Computed values

r2SCAN+rVV10 run on a free-standing (100) film of 8 cation layers cut from polar orthorhombic (Pca21) HfO2, polar axis c, with 2 H2O taken up on each face per 25 Å² cell (remark: not checked against measurements) finished: mean bond length in cation plane 1 from each surface, averaged over both sides = 2.126 Å, mean bond length in cation plane 2 from each surface, averaged over both sides = 2.128 Å, mean bond length in cation plane 3 from each surface, averaged over both sides = 2.130 Å, mean bond length in cation plane 4 from each surface, averaged over both sides = 2.130 Å
r2SCAN+rVV10 run on a free-standing (001) film of 6 cation layers cut from monoclinic (P21/c) ZrO2, with 2 × (O replaced by 2 F) on each face per 27 Å² cell (remark: not checked against measurements) finished: mean bond length in cation plane 1 from each surface, averaged over both sides = 2.095 Å, mean bond length in cation plane 2 from each surface, averaged over both sides = 2.148 Å, mean bond length in cation plane 3 from each surface, averaged over both sides = 2.145 Å
r2SCAN+rVV10 run on polar o-phase (Pca21) Hf0.5Zr0.5O2 (111) film with 5 layers of metal ions and vacuum on both sides, polar axis: c, ordering: alternate Hf and Zr planes, adsorbates per 45 Å²: 1 OH⁻ on positive face, 1 H⁺ on negative face (remark: not checked against measurements) finished: average bond length d_avg in cation layer 1 counted from the face on the positive side of the polarization = 2.140 Å, average bond length d_avg in cation layer 2 counted from the face on the positive side of the polarization = 2.139 Å, average bond length d_avg in cation layer 3 counted from the face on the positive side of the polarization = 2.140 Å, average bond length d_avg in cation layer 4 counted from the face on the positive side of the polarization = 2.139 Å, average bond length d_avg in cation layer 5 counted from the face on the positive side of the polarization = 2.119 Å